Computed values

## Zn in place of Al or Ga at the interface of Al0.25Ga0.75N on GaN(0001), 2.85×10¹⁴ per cm²
DFT-r2SCAN results
interfacial segregation energy relative to bulk GaN: 0.00 eV
interfacial segregation energy relative to bulk Al0.25Ga0.75N: -0.07 eV
E(dopant in Al0.25Ga0.75N) − E(dopant in GaN): 0.07 eV

## P in place of Ge or Si at the interface of Ge on Si(001), 1.69×10¹⁴ per cm²
DFT-HSE06 results
dopant segregation energy (interface minus Si bulk): 0.03 eV
dopant segregation energy (interface minus Ge bulk): -0.28 eV
impurity energy in bulk germanium relative to bulk silicon: 0.31 eV

## interstitial O at the CoSi2(001)/Si(001) interface with half a monolayer of Co, 1.69×10¹⁴ cm⁻²
DFT-HSE06 results
remark: the contact is strongly strained; an idealized interface; the same calculation in r2SCAN failed its lab check
dopant segregation energy (interface minus Si bulk): -0.48 eV
interfacial segregation energy relative to bulk CoSi2: -1.60 eV
transfer energy from bulk Si to bulk CoSi2: 1.12 eV

## C in place of As at the interface of Pd(001) on GaAs(001), 1.56×10¹⁴ per cm²
DFT-HSE06 results
remark: the reference site may not be converged; an idealized interface; the same calculation in r2SCAN failed its lab check on Si and Ge
interfacial segregation energy relative to bulk GaAs: -0.91 eV

## NiSi2(001)/Si(001) interface with Sc substituted for Ni, 1.69×10¹⁴ cm⁻²
DFT-HSE06 results
remark: another sort of site lies lower; a lone dopant may differ; an idealized interface; the same calculation in r2SCAN failed its lab check
interfacial segregation energy relative to bulk NiSi2: -1.95 eV

## magnesium substituted for gallium or indium at the interface between In0.5Ga0.5As and the InP(001) substrate, 1.43×10¹⁴ cm⁻²
DFT-HSE06 results
interfacial segregation energy relative to bulk InP: -0.14 eV
interfacial segregation energy relative to bulk In0.5Ga0.5As: 0.07 eV
E(dopant in In0.5Ga0.5As) − E(dopant in InP): -0.21 eV

## TiN(001)/InP(001) interface with Pt substituted for Ti, 1.43×10¹⁴ cm⁻²
DFT-HSE06 results
remark: the contact is strongly strained; an idealized interface; the same calculation in r2SCAN failed its lab check on Si and Ge
interfacial segregation energy relative to bulk TiN: -4.49 eV

## Sn in place of Ge or Si at the interface of Si on Si0.75Ge0.25(001), 1.66×10¹⁴ per cm²
DFT-HSE06 results
remark: the alloy is an ordered stand-in
interfacial segregation energy relative to bulk Si0.75Ge0.25: -0.01 eV
dopant segregation energy (interface minus Si bulk): -0.02 eV
partitioning energy (bulk Si minus bulk Si0.75Ge0.25): 0.01 eV
band offset shift (Si − Si0.75Ge0.25): 0.00 eV